Calculated properties

crystal & symmetry & method & constant-volume specific heat (Cv, 298 K) [J/g·K] \\
\hline
BaPdO2 & Cmcm & r2SCAN meta-GGA & 0.304 \\
monoclinic RuCoNaCl$_6$ & No. 5 & r2SCAN+U & 0.528 \\
tetragonal BeCd$_4$Se$_5$ & No. 82 & r2SCAN+rVV10 & 0.273 \\
triclinic NbSbF$_{10}$ & No. 2 & r2SCAN+rVV10 & 0.590 \\
orthorhombic Ga$_4$BaO$_7$ & No. 31 & r2SCAN meta-GGA & 0.428 \\
InAsF6 & R-3 & r2SCAN meta-GGA & 0.527 \\
rhombohedral Pt$_3$Ca$_2$O$_8$ & No. 166 & r2SCAN meta-GGA & 0.302 \\
melilite-type Be$_2$Sm$_2$GeO$_7$ & - & r2SCAN meta-GGA & 0.409 \\
rhombohedral ScKS$_2$ & No. 166 & r2SCAN meta-GGA & 0.620 \\
trigonal Mg$_5$SrSb$_4$ & No. 164 & r2SCAN+rVV10 & 0.340 \\
monoclinic Ac$_2$CeRb$_3$S$_6$ & No. 12 & r2SCAN+rVV10 & 0.274 \\
orthorhombic InScBa$_2$S$_5$ & No. 36 & r2SCAN+rVV10 & 0.350 \\
Na3Ga(HPO4)(PO4)(OH) & C2/m & r2SCAN meta-GGA & 0.791 \\
triclinic AgCa$_2$BaF$_8$ & No. 2 & r2SCAN meta-GGA & 0.562 \\
La2HfSe5 & Pnma & r2SCAN meta-GGA & 0.226 \\
orthorhombic AlLi$_3$F$_6$ & - & r2SCAN meta-GGA & 1.20 \\
monoclinic TaMg$_2$N$_3$ & No. 15 & r2SCAN meta-GGA & 0.395 \\
clinopyroxene MgGeO3 & C2/c & r2SCAN meta-GGA & 0.611 \\
tetragonal NiMg$_{14}$SrO$_{16}$ & No. 123 & r2SCAN+U & 0.825 \\
orthorhombic ReDy$_3$O$_7$ & No. 20 & r2SCAN meta-GGA & 0.276 \\
huntite-type TbAl$_3$B$_4$O$_{12}$ & - & r2SCAN meta-GGA & 0.611 \\
monoclinic Ca$_2$MgB$_2$O$_6$ & No. 12 & r2SCAN meta-GGA & 0.818 \\
tetragonal Cu$_2$BiAgF$_8$ & No. 97 & r2SCAN meta-GGA & 0.443 \\
tetragonal GaN & No. 136 & r2SCAN meta-GGA & 0.420 \\
tetragonal AgCaF$_4$ & No. 140 & r2SCAN meta-GGA & 0.588 \\
orthorhombic MnOF & No. 74 & r2SCAN+U & 0.652 \\
C3F4 & Pbcn & r2SCAN+rVV10 & 0.943 \\
delta-ZnCl$_2$ & - & r2SCAN+rVV10 & 0.510 \\
monoclinic CoSrP$_2$O$_7$ & No. 14 & r2SCAN+U & 0.570 \\
Ba5Ir2O9 & P321 & r2SCAN meta-GGA & 0.277 \\
BaBiO2Cl & Cmcm & r2SCAN meta-GGA & 0.267 \\
orthorhombic CaAlO$_4$B & No. 37 & r2SCAN meta-GGA & 0.782 \\